rev-vdW-DF2 run on C2H5(ads) → CH3CH(ads) + H(ads) on Al/Cu-terminated η2-CuAl(001) in the b < c < a axis setting (remark: this method missed its lab check) finished: energy barrier for the surface reaction from the adsorbed initial state = 1.71 eV
r²SCAN+rVV10//rev-vdW-DF2 run on the reaction RuCl3* → RuCl2* + Cl* on Al/Ru-terminated RuAl(110) (remark: the same calculation in rev-vdW-DF2 missed its lab check; the slab's lower magnetic state isn't used) finished: energy barrier for the surface reaction from the adsorbed initial state = 0.17 eV
r²SCAN+rVV10//rev-vdW-DF2 run on the reaction NiCl2* → NiCl* + Cl* on Al/Ni-terminated NiAl(110) precovered with 5.3 C2H5 per nm², 0.94 nm² cell (remark: the same calculation in rev-vdW-DF2 missed its lab check on clean surfaces' barriers; the layer rearranges into a lower form than its reference; the layer has a lower arrangement that the search missed; the saddle has no imaginary mode on a rigid slab; counts from the reactant's rearranged layer; the top may be too high, as its layer is in a higher form than the reactant's) finished: energy barrier for the surface reaction from the adsorbed initial state = 0.53 eV
rev-vdW-DF2 run on dissociation of adsorbed Ir(hfac)(CO)2 into adsorbed Ir(CF3C(O)CC(CF3)O)(CO)2 and adsorbed H on Ir(111) carrying 7.4 preadsorbed Si atoms per nm², 1.61 nm² cell, hfac: hexafluoroacetylacetonate (remark: this method missed its lab check on clean surfaces' barriers; the surface itself rearranges) finished: energy barrier for the surface reaction from the adsorbed initial state = 1.97 eV, transition-state energy relative to the gas-phase reactant = -1.44 eV, transition-state energy relative to that on the clean surface, both referenced to the gas phase = 0.35 eV
optB88-vdW//rev-vdW-DF2 run on AlCl3* dissociation to AlCl2* + Cl* over Al-precovered, Al-terminated Al3Ti(110) (17.1 adatoms/nm²), 1.4 nm² of surface per periodic cell (remark: the same calculation in rev-vdW-DF2 missed its lab check on clean surfaces' barriers; the surface itself rearranges) finished: energy barrier for the surface reaction from the adsorbed initial state = 0.22 eV
RPBE//rev-vdW-DF2 run on decomposition of adsorbed SiH2OCH(CH3)2 to adsorbed CH3CH(CH3)O and adsorbed SiH2 on Si/Ti-terminated Ti5Si3(0001) (remark: the program warned about an electronic state; the barrier may be too low, as DFT didn't follow the whole path) finished: energy barrier for the surface reaction from the adsorbed initial state = 0.41 eV
rev-vdW-DF2 run on reaction Al(iPr-amd)(C2H5)2* → Al(iPr-amd)(C2H5)* + C2H5* on Al-terminated Ni2Al3(10-11), iPr-amd: N,N'-diisopropylacetamidinate (remark: this method missed its lab check) finished: energy barrier for the surface reaction from the adsorbed initial state = 0.96 eV, transition-state energy relative to the gas-phase reactant = -0.81 eV
optB88-vdW//rev-vdW-DF2 run on reaction Sc(Me-amd)Cp2* → Sc(CH3NC(CH3)NCH2)Cp2* + H* on Al/Sc-terminated Al3Sc(111) precovered with 2.0 Me-amd per nm², 2.03 nm² cell, Me-amd: N,N'-dimethylacetamidinate (remark: the same calculation in rev-vdW-DF2 missed its lab check on clean surfaces' barriers) finished: energy barrier for the surface reaction from the adsorbed initial state = 1.16 eV, transition-state energy relative to the gas-phase reactant = 0.06 eV
RPBE//rev-vdW-DF2 run on reaction CH3OH* → CH3* + OH* on Ru(10-15) precovered with 1.8 (Cp) per nm², 1.69 nm² of surface per periodic cell finished: energy barrier for the surface reaction from the adsorbed initial state = 1.60 eV, activation energy of the reverse reaction from the separately adsorbed products = 2.89 eV, transition-state energy relative to the gas-phase reactant = 1.45 eV
RPBE//rev-vdW-DF2 run on reaction AlH3(N(CH3)3)* → AlH3* + N(CH3)3* on Al-terminated θ-CuAl2(001) precovered with 1.1 iPr-amd per nm², 1.83 nm² cell, iPr-amd: N,N'-diisopropylacetamidinate finished: energy barrier for the surface reaction from the adsorbed initial state = 0.92 eV, transition-state energy relative to the gas-phase reactant = 0.50 eV
optB88-vdW//rev-vdW-DF2 run on Si2Cl6(ads) → SiCl2SiCl3(ads) + Cl(ads) on Si-terminated Mo3Si(110), CO-precovered at 3.0 nm⁻², 1.35 nm² of surface per periodic cell (remark: the same calculation in rev-vdW-DF2 missed its lab check on clean surfaces' barriers; DFT didn't follow the whole path) finished: energy barrier for the surface reaction from the adsorbed initial state = 0.15 eV
RPBE//rev-vdW-DF2 run on the reaction SiHN(CH3)2* → N(CH3)2* + SiH* on Sc/Si-terminated ScSi(010) (axes c < a < b) finished: energy barrier for the surface reaction from the adsorbed initial state = 0.24 eV
optB88-vdW//rev-vdW-DF2 run on the reaction SiH2I2* → SiHI2* + H* on Si-terminated CoSi2(111) precovered with 6.3 CH2CHCH2 per nm², 1.12 nm² cell (remark: the same calculation in rev-vdW-DF2 missed its lab check on clean surfaces' barriers; the surface itself rearranges; the layer rearranges into a higher form than its reference, and a lower one may exist; the search may have missed a lower arrangement of the layer; the barrier may be too low, as DFT didn't follow the whole path) finished: energy barrier for the surface reaction from the adsorbed initial state = 1.86 eV, transition-state energy relative to the gas-phase reactant = 1.19 eV
optB88-vdW//rev-vdW-DF2 run on the reaction CCHCHC(O)CCHCHC* → CCHCHCCO* + CHCHC* on Pt(111) (remark: the same calculation in rev-vdW-DF2 missed its lab check) finished: energy barrier for the surface reaction from the adsorbed initial state = 1.05 eV
rev-vdW-DF2 run on ZrF4* → ZrF3* + F* on Si-terminated ZrSi2(021) (c < a < b) (remark: this method missed its lab check; an earlier saddle may be higher; only an estimate, as no saddle converged) finished: energy barrier for the surface reaction from the adsorbed initial state = 0.49 eV, transition-state energy relative to the gas-phase reactant = -0.70 eV
rev-vdW-DF2 run on MoSi2(112) surface reaction MoBr4* → MoBr3* + Br* (tetragonal structure, Si-terminated slab, 16.9 at./nm² of preadsorbed Si), 1.24 nm² of surface per periodic cell (remark: this method missed its lab check on clean surfaces' barriers; the surface itself rearranges; the layer rearranges into a lower form than its reference; an adsorbed state may be short-lived; the layer has a lower arrangement that the search missed; the saddle has no imaginary mode on a rigid slab; counts from the reactant's rearranged layer) finished: energy barrier for the surface reaction from the adsorbed initial state = 0.21 eV